Task: estimate the SCAN+rVV10 result for FeMo2 in Fmmm, orthorhombic (remark: doubtful: the cells may differ in a second way, such as a distortion that only some of them made, so their differences needn't come from the stated change).
Answer: density of states within about 0.4 eV of the Fermi level 0.923 states/eV per atom

Q: What does PBEsol give for the CaIrLa2(11-20) surface in R-3m, rhombohedral (6.2 Å film)?
A: The mean distance to the nearest neighbour is 2.982 Å, the distance between the film's outermost nuclei is 4.128 Å and the shortest distance between two atoms is 2.682 Å.

Q: What does PBEsol give for a free-standing 2D crystal of S8TaZr3 in R-3m, rhombohedral (1 layer)?
A: The work function is 5.4 eV.

Q: What does r²SCAN+D4 give for a neutral Te_Zn center in BeTe2Zn in P3m1, trigonal (36-atom cell, from the pure elements)?
A: The formation energy is 3.4 eV.

Q: What does r2SCAN give for the Co2Cu5(100) surface in Immm, orthorhombic (3.7 Å film) (remark: doubtful)?
A: The spin polarisation near the Fermi level is -36.43 %.

Q: What does LDA give for W substituting for Co in Co3Si in P63/mmc (1 in 18) (remark: doubtful: it includes the strain energy of another functional's geometry)?
A: The substitution energy is 0.6 eV.

Task: estimate the PBEsol result for a P_S center (site 1 of 2) in Ge5S2SeTe2 in Cm, monoclinic (10% P) (remark: doubtful: the k-mesh, or the interpolation on it, may be too coarse).
Answer: lattice constant a 28.71 Å, lattice constant b 3.906 Å, lattice constant c 4.221 Å, mean distance from the doped site to its 3 nearest neighbours 2.516 Å and change in volume per atom 0.746 %

Q: What does HSE06 give for the BrF2K3(100) surface in Immm, orthorhombic (12.8 Å film)?
A: The mean distance to the nearest neighbour is 2.672 Å, the distance between the film's outermost nuclei is 11.14 Å and the shortest distance between two atoms is 2.493 Å.

Task: estimate the HSE06 result for a neutral Va_Si center (site 1 of 8) in Ge3Si8Sn5 in P1, triclinic (32-atom cell).
Answer: computed gap between filled and empty levels 0.000 eV

Task: estimate the PET-MAD-S 1.6 (machine-learned potential) result for GePbC in P-3m1.
Answer: formation energy 0.8 eV per atom

Task: estimate the HSE06 result for the (100) surface of Cs2UO4 in I4/mmm (6.5 Å film).
Answer: computed smallest direct gap 2.547 eV

Q: What does r2SCAN give for Sb substituting for As in CeNiAs in P-6m2 (1 in 8) (remark: doubtful: the cells may be in different spin or electronic states, so their differences needn't come from the stated change)?
A: The density of states within about 0.4 eV of the Fermi level is 0.833 states/eV per atom, the spin polarisation near the Fermi level is 66.92 %, the net spin moment of the cell is 8.078 μB and the largest spin moment on one atom is 0.884 μB.

Task: estimate the r2SCAN result for BBiS4Sr in C2/m, monoclinic.
Answer: hole mass (harmonic mean over directions) 0.645 m_e

Q: What does r²SCAN+D4 give for a P_O center (1-fold site) in ZnSeO3 (zinc selenite) in Pnma, orthorhombic (4.17% P)?
A: The net spin moment of the cell is 1 μB and the largest spin moment on one atom is 0.418 μB.

Task: estimate the PBEsol result for the (100) surface of MgZnO2 in Pmma (6.4 Å film).
Answer: surface energy 0.9 J/m²

Task: estimate the r2SCAN result for a neutral Va_Pt center (site 2 of 4) in InPt9Zn2 in P4/mmm, tetragonal (24-atom cell, from the pure elements).
Answer: formation energy 1.3 eV

Q: What does MACE-MPA-0 (machine-learned potential) give for the CMn6N2(11-20) surface in P-31m, trigonal (7.1 Å film)?
A: The surface energy is 1.7 J/m².

Task: estimate the PBEsol result for a Sn_As center in Al2AsIn2P3 in Cm, monoclinic (1 in 4) (remark: doubtful: the moment doesn't fit the electron count, so bands are partly filled on this k-mesh).
Answer: net spin moment of the cell 0.547 μB and largest spin moment on one atom 0.071 μB

Task: estimate the vdW-DF3-opt1 result for the C2La3Si2(100) surface in I4/mmm, tetragonal (7.6 Å film).
Answer: surface energy 1.3 J/m²

Task: estimate the r2SCAN result for MgLaPd2Zn in I-4m2.
Answer: density of states within about 0.4 eV of the Fermi level 0.473 states/eV per atom

Q: What does PBEsol give for an Ag_Mn center in phi-Al10Mn3 (1 in 6)?
A: The lattice constant a is 7.541 Å, the lattice constant c is 7.757 Å, the mean distance from the doped site to its 12 nearest neighbours is 2.694 Å and the change in volume per atom is 2.841 %.

Q: What does r²SCAN+SOC give for C7Ta6V in R-3m, rhombohedral?
A: The density of states within about 0.4 eV of the Fermi level is 0.343 states/eV per atom.

Task: estimate the DD-RSH-CAM result for a neutral Va_H center (site 2 of 2) in CsF4H4MnO2 in C2/c, monoclinic (24-atom cell).
Answer: computed gap between filled and empty levels 7.272 eV, net spin moment of the cell 7 μB and largest spin moment on one atom 3.860 μB

Q: What does HISS give for Mn substituting for Cd (site 3 of 4) in Cd4Hg3Te7 in R3m (1 in 12)?
A: The computed widest gap near the Fermi level is 0.911 eV, the computed gap between filled and empty levels is 0.911 eV, the net spin moment of the cell is 5 μB and the largest spin moment on one atom is 4.689 μB.